[DFT-r2SCAN] cubic Ag3 P6 Si3 Sn2 in I-43m, No. 217: max. polar LO freq. = 479 cm⁻¹
[r²SCAN+U and HSE06] tetragonal Ni1 O4 Ta1 in I4_1md, No. 109: max. polar LO freq. = 773 cm⁻¹
[DFT-r2SCAN] triclinic Ge1 Na4 O4 in P-1, No. 2: max. polar LO freq. = 788 cm⁻¹
[r²SCAN+U and HSE06] tetragonal Cr1 F4 Sr1 in I4/mcm, No. 140: max. polar LO freq. = 570 cm⁻¹